DFT results

Formula	Space group	System	Method	Ionization potential [eV]
CdZn2O3(010)	Cc	terminated by CdZnO over O, from the bulk band edges	HSE06	6.54
BiScO4(001)	P2/c	terminated by half a layer of O over half a layer of O and BiSc, from the bulk band edges	HSE06	8.34
double perovskite La2NiRuO6(10-1)	-	terminated by 2 O over O, from the bulk band edges	HSE06	5.13
LuCu2O4	C2/c	(11-1) surface, ending in O over LuO, from the bulk band edges	r2SCAN	5.17
GeVTe6(100)	C2/m	terminated by 2 Te over 2 Te and Te, from the bulk band edges	r2SCAN+rVV10	4.76
CsSeCN	Pnma	(010) surface, ending in CsSeCN over CsSeCN, from the bulk band edges	HSE06	5.67
K3H5P4O14	C2/c	(100) surface, ending in half a plane of H over O, from the bulk band edges	r2SCAN	7.85
MgGa2SiAs4(110)	I-42m	terminated by MgSiAs2 over As, from the bulk band edges	HSE06	5.34
La3YO6	Ia-3	(110) surface, ending in LaO2 over Y2O2, from the bulk band edges	HSE06	5.43
La2Ti4O11(10-1)	C2/c	terminated by O over O and La, from the bulk band edges	HSE06	7.88
Ga2SiTe(110)	I-42d	terminated by Ga over SiTe, from the bulk band edges	HSE06	5.08
C2H6K3O8P(010)	P-1	terminated by O over K, from the bulk band edges	r2SCAN+rVV10	6.40
Cu2MgSiSe2S2	Fmm2	(112) surface, ending in Cu2SeS over MgSiSeS, from the bulk band edges	HSE06	6.09
AgAlTeSe(110)	Cc	terminated by Ag over Te and Ag, from the bulk band edges	HSE06	5.68
NaLiCO3	P1	(010) surface, ending in Na over Na and O, from the bulk band edges	HSE06	5.79
CaLa2TiO6(10-1)	P21/c	terminated by O over O and O, from the bulk band edges	r2SCAN	5.72